DFT results

Q: What does DFT-PBEsol give for ordered Sn₀.₂Si₀.₈C (space group I4̄, tetragonal)?
A: The lowest Γ-point phonon frequency excluding acoustic modes (imaginary reported as negative) is 224.1 cm-1, the one-third of the trace of the high-frequency dielectric tensor is 7.791, the orientationally averaged refractive index in the long-wavelength limit is 2.791 and the Δn (n_e − n_o) is 0.014.

Q: What does PET-OMat-S (machine-learned potential) give for TaVS₈ (space group P422, tetragonal)?
A: The lowest Γ-point phonon frequency excluding acoustic modes (imaginary reported as negative) is 137.5 cm-1.

Task: estimate the r2SCAN+rVV10 result for InTe (space group P6₃/mmc, hexagonal) (+1.5% strain applied along the [112̄0] axis).
Answer: lowest Γ-point phonon frequency excluding acoustic modes (imaginary reported as negative) 15.31 cm-1

Q: What does SevenNet-0 (machine-learned potential) give for Sr2NF (space group R-3m)?
A: The lowest Γ-point phonon frequency excluding acoustic modes (imaginary reported as negative) is 93.46 cm-1.

Task: estimate the DFT (LDA) result for ordered AlSb₀.₇₅As₀.₂₅ (space group P4̄3m, cubic).
Answer: lowest Γ-point phonon frequency excluding acoustic modes (imaginary reported as negative) 69.15 cm-1

Q: What does BLYP give for ReO3-type WO₃ (under biaxial strain of +0.75% in the (001) plane)?
A: The lowest Γ-point phonon frequency excluding acoustic modes (imaginary reported as negative) is -317.6 cm-1.

Task: estimate the SevenNet-l3i5 (machine-learned potential) result for WTaFe₂ (space group Fm3̄m, cubic).
Answer: lowest Γ-point phonon frequency excluding acoustic modes (imaginary reported as negative) 36.10 cm-1

Task: estimate the MACE-MPA-0 (machine-learned potential) result for K₃Cl₂Br (space group P6̄m2, hexagonal).
Answer: lowest Γ-point phonon frequency excluding acoustic modes (imaginary reported as negative) 53.11 cm-1

Q: What does DFT-PBEsol give for tetragonal SrWO₄ (+2.4% strain applied along the [001] axis)?
A: The lowest Γ-point phonon frequency excluding acoustic modes (imaginary reported as negative) is 64.40 cm-1, the one-third of the trace of the high-frequency dielectric tensor is 3.600, the orientationally averaged refractive index in the long-wavelength limit is 1.897 and the Δn (n_e − n_o) is 0.019.
Experiment gives unstrained SrWO4 (scheelite, I41/a) a refractive index of 1.8853 (single crystal, at 589.3 nm, along c, minimum deviation prism).

Q: What does optB88-vdW give for CdI2-type PtSe₂ (under biaxial strain of -3% in the (0001) plane) (remark: doubtful: it relaxed to a cell whose proportions differ from the given one's by over 8%)?
A: The lowest Γ-point phonon frequency excluding acoustic modes (imaginary reported as negative) is 168.7 cm-1.

Q: What does EAM (force field) give for CoCu₂ (space group P3̄m1, trigonal)?
A: The lowest Γ-point phonon frequency excluding acoustic modes (imaginary reported as negative) is 94.33 cm-1.

Task: estimate the DFT-PBEsol result for LaScP (space group I4/mmm).
Answer: lowest Γ-point phonon frequency excluding acoustic modes (imaginary reported as negative) 86.12 cm-1

Q: What does DFT-r2SCAN give for fluorite-type LuH₂ (space group Fm3̄m, cubic) (under biaxial strain of -0.5% in the (111) plane)?
A: The lowest Γ-point phonon frequency excluding acoustic modes (imaginary reported as negative) is 1004 cm-1.

Task: estimate the DFT-PBE result for IrCoNiAl (space group F-43m).
Answer: lowest Γ-point phonon frequency excluding acoustic modes (imaginary reported as negative) 161.2 cm-1

Q: What does rigid-ion Morse (force field) give for Sn₂TiSiO₈ (space group Cmm2, orthorhombic)?
A: The lowest Γ-point phonon frequency excluding acoustic modes (imaginary reported as negative) is 180.0 cm-1.

Q: What does DFT-PBE give for ordered Ga₀.₂₅Al₀.₇₅P₀.₅As₀.₅ (space group Pm, monoclinic)?
A: The lowest Γ-point phonon frequency excluding acoustic modes (imaginary reported as negative) is 87.99 cm-1, the one-third of the trace of the high-frequency dielectric tensor is 9.581 and the orientationally averaged refractive index in the long-wavelength limit is 3.095.